ordered HfS0.5SeTe0.5 (space group No. 156), phosphorus atom occupying a tellurium lattice site, 1 in every 4 substituted by vdW-DF2 (remark: doubtful) -> density of states within about 0.4 eV of the Fermi energy 0.164 states/eV per atom
intermetallic Co2AlPb2 (space group No. 164) by DFT-LDA -> density of states within about 0.4 eV of the Fermi energy 0.872 states/eV per atom
beta-tin-type InSb (space group I-4m2) by DFT (PBEsol) -> density of states within about 0.4 eV of the Fermi energy 0.417 states/eV per atom
WSiC2 (space group P3m1), under -0.5% of biaxial strain in the (0001) plane (on the ordered crystal's own axes) by PW91 -> density of states within about 0.4 eV of the Fermi energy 0.340 states/eV per atom
Si2CGe (space group No. 31) by PBE+D3(BJ) -> density of states within about 0.4 eV of the Fermi energy 0.126 states/eV per atom
NiS (nickel sulfide), 2D form by r2SCAN meta-GGA -> density of states within about 0.4 eV of the Fermi energy 0.998 states/eV per atom
TiMoC2 (titanium molybdenum carbide) (space group No. 166) by DFT (PBE) -> density of states within about 0.4 eV of the Fermi energy 0.358 states/eV per atom
Pd2Si (space group P31m), neutral Pd-on-Si antisite (site 2 of 2), 27-atom cell by DFT-LDA -> density of states within about 0.4 eV of the Fermi energy 0.389 states/eV per atom
ordered PtIn1.5Ga0.5 (space group No. 115), neutral gallium interstitial, 24-atom supercell by AM05 -> density of states within about 0.4 eV of the Fermi energy 0.393 states/eV per atom
CoAgAs4 (cobalt silver arsenide) (space group No. 166), germanium atom occupying an arsenic lattice site (10-fold site), with 6.25% germanium by PBE+SOC -> density of states within about 0.4 eV of the Fermi energy 0.476 states/eV per atom
CuCo2S4 (space group I41/amd), Bi substituting for Cu, 1 in 4 by DFT (PBEsol) -> density of states within about 0.4 eV of the Fermi energy 0.395 states/eV per atom
NbTiS4 (space group Pmn21) by TPSS -> density of states within about 0.4 eV of the Fermi energy 0.444 states/eV per atom
TiPdGe (space group P31m), neutral Ge vacancy (next to 6 Pd and 3 Ti), 27-atom cell by DFT (PBEsol) -> density of states within about 0.4 eV of the Fermi energy 0.669 states/eV per atom
Au (space group Fm-3m), neutral C interstitial, 27-atom cell by DFT (PBE) (remark: doubtful) -> density of states within about 0.4 eV of the Fermi energy 0.336 states/eV per atom
zeta′-Au5Sn (space group No. 155), zinc atom occupying a tin lattice site, 1 in every 4 substituted by DFT (PBE) (remark: doubtful) -> density of states within about 0.4 eV of the Fermi energy 0.307 states/eV per atom
Nb5MoN6 (niobium molybdenum nitride) (space group No. 187) by DFT (PBE) -> density of states within about 0.4 eV of the Fermi energy 0.283 states/eV per atom